According to N12, Sn3SeTeS in C2 (remark: doubtful: the cells may differ in a second way, such as a distortion that only some of them made, so their differences needn't come from the stated change) has a highest zone-centre vibration of the computed cell of 183.4 cm⁻¹. According to DFT-r2SCAN, Au2SnGeAs2 in #1 has a highest zone-centre vibration of the computed cell of 246.0 cm⁻¹ and an energy of mixing from AuSnAs and AuGeAs in the C2 structure of 11.20 meV/atom. At the DFT-r2SCAN level, NbVF6 in #139 (-0.5% [110] uniaxial strain) shows a highest zone-centre vibration of the computed cell of 610.0 cm⁻¹, a largest spin moment on one atom of 2.237 μB, an energy relative to the unstrained cell of 0.316 meV/atom and a uniaxial stress, positive in tension of -1.263 GPa. At the DFT-PBEsol level, ordered Hf0.5Zr0.5O2 in #7 shows a highest zone-centre vibration of the computed cell of 719.4 cm⁻¹ and an energy of mixing from HfO2 and ZrO2 in the Pca21 structure of 0.108 meV/atom. At the DFT-PBEsol level, zincblende MgTe shows a highest zone-centre vibration of the computed cell of 279.9 cm⁻¹. According to DFT-PBEsol, Cs2NaLi3F6 in #5 has a highest zone-centre vibration of the computed cell of 518.9 cm⁻¹. At the DFT (LDA) level, CsRbAs2H2 in #8 shows a highest zone-centre vibration of the computed cell of 1989 cm⁻¹. At the DFT-r2SCAN level, Cu4Zn2Sn2Se7S in #1 shows a highest zone-centre vibration of the computed cell of 307.3 cm⁻¹ and an energy of mixing from Cu2ZnSnS4 and Cu2ZnSnSe4 in the Pmn21 structure of 2.909 meV/atom. According to N12-SX, SrCaAuSb in I-4m2 has a highest zone-centre vibration of the computed cell of 196.0 cm⁻¹ and an energy of mixing from Sr2AuSb and Ca2AuSb in the Fm-3m structure of 15.04 meV/atom. According to PET-OMAD-S (machine-learned potential), LiZnInSe3 in P1 has a highest zone-centre vibration of the computed cell of 388.4 cm⁻¹. According to rev-vdW-DF2, alpha-WO3 in #129 (under biaxial strain of -3.6% in the (100) plane) (remark: doubtful: the cell's symmetry or starting geometry may have kept it from a lower structure) has a highest zone-centre vibration of the computed cell of 1069 cm⁻¹, an energy relative to the unstrained cell of 45.34 meV/atom and a mean in-plane stress, positive in tension of -6.501 GPa. According to DFT-r2SCAN, ordered Sn0.5Si0.5 in #8 has a highest zone-centre vibration of the computed cell of 467.1 cm⁻¹. According to AM05, Zn2Si in #225 has a highest zone-centre vibration of the computed cell of 309.6 cm⁻¹. At the DFT-r2SCAN level, Zr3Se2S in R32 shows a highest zone-centre vibration of the computed cell of 298.4 cm⁻¹ and an energy of mixing from ZrS and ZrSe in the P-6m2 structure of 19.06 meV/atom. At the DFT-HSE06 level, In2AlGaNSb3 in #25 shows a highest zone-centre vibration of the computed cell of 508.0 cm⁻¹. At the r²SCAN+D3(BJ) level, As3PTe6 in #8 shows a highest zone-centre vibration of the computed cell of 289.9 cm⁻¹ and an energy of mixing from As2Te3 and P2Te3 in the C2/m structure of 5.202 meV/atom. According to PET-OMat-S (machine-learned potential), CoNi5 in #10 has a highest zone-centre vibration of the computed cell of 297.4 cm⁻¹. At the PET-OMat-S (machine-learned potential) level, Mn3HgTe4 in #1 (+1.5% [010] uniaxial strain) shows a highest zone-centre vibration of the computed cell of 179.4 cm⁻¹. According to DFT-r2SCAN, ordered CdTe0.75S0.25 in #215 has a highest zone-centre vibration of the computed cell of 234.6 cm⁻¹ and an energy of mixing from CdTe and CdS in the F-43m structure of 27.40 meV/atom. According to DFT-r2SCAN, NaZrO3 in #12 has a highest zone-centre vibration of the computed cell of 951.1 cm⁻¹. According to DFT-HSE06, Ba3Pb2SnS6 in #5 has a highest zone-centre vibration of the computed cell of 239.6 cm⁻¹ and an energy of mixing from Ba5SnS6 and Pb5SnS6 in the C2/m structure of -0.883 meV/atom. At the PET-OMAD-S (machine-learned potential) level, Cs2PbBrCl2I in #44 shows a highest zone-centre vibration of the computed cell of 176.2 cm⁻¹. According to DFT-r2SCAN, Ca2MnSeO6 in I4/m (remark: not the ground state) has a highest zone-centre vibration of the computed cell of 602.1 cm⁻¹ and a largest spin moment on one atom of 2.723 μB. At the DFT-PBEsol level, TlInBi2O8 in C2/m shows a highest zone-centre vibration of the computed cell of 646.5 cm⁻¹. According to DFT-r2SCAN, Ru4Ni3PdP4 in P-43m has a highest zone-centre vibration of the computed cell of 460.7 cm⁻¹ and an energy of mixing from RuPdP and RuNiP in the F-43m structure of 15.06 meV/atom. According to DFT-PBEsol, MnAl2S2Se2 in P1 has a highest zone-centre vibration of the computed cell of 419.0 cm⁻¹ and a largest spin moment on one atom of 4.134 μB. According to DFT-HSE06, TiSn3O8 in #21 has a highest zone-centre vibration of the computed cell of 802.9 cm⁻¹ and an energy of mixing from TiO2 and SnO2 in the I41/amd structure of 18.25 meV/atom. At the DFT-HSE06 level, Sc2InAlGa2N6 in Pm shows a highest zone-centre vibration of the computed cell of 702.4 cm⁻¹ and an energy of mixing from Sc2InGa3N6 and Sc2InAl3N6 in the Pm structure of 7.84 meV/atom. According to DFT-PBEsol, Co4Ni4AsP3 in I4mm has a highest zone-centre vibration of the computed cell of 474.8 cm⁻¹ and an energy of mixing from CoNiP and CoNiAs in the P4/nmm structure of 8.423 meV/atom. At the DFT (LDA) level, Y2S2Te in #71 shows a highest zone-centre vibration of the computed cell of 327.4 cm⁻¹. At the PET-OMAD-S (machine-learned potential) level, In3AlAs2P2 in #35 shows a highest zone-centre vibration of the computed cell of 382.0 cm⁻¹. At the DFT-r2SCAN level, TlIn4IBr4 in #44 shows a highest zone-centre vibration of the computed cell of 100.6 cm⁻¹ and an energy of mixing from TlIn4I5 and TlIn4Br5 in the Immm structure of 3.962 meV/atom.